Computed values

r2SCAN+rVV10 predicts that a surface O atom (bonded to 3 Hf, and to Hf of the adsorbate; 1.3 Å below the adsorbate-free surface's top heavy atom) beside the adsorbed product of the step O-Hf(OtBu)3* + H2O → O-Hf(OH)(OtBu)2* + tBuOH (earlier: Hf(OtBu)4 binds at O-H and loses OtBu as tBuOH) on hydroxylated m-HfO2(-111) with terminal and bridging OH coverages of 2.3 and 2.3 nm⁻² (coverage 0.76 per nm²) (remark: the product may have lower forms) has a shortest bond length O-Hf of 2.19 Å, a longest bond length O-Hf of 2.32 Å and a bond length O-Hf (to the adsorbate) of 2.14 Å.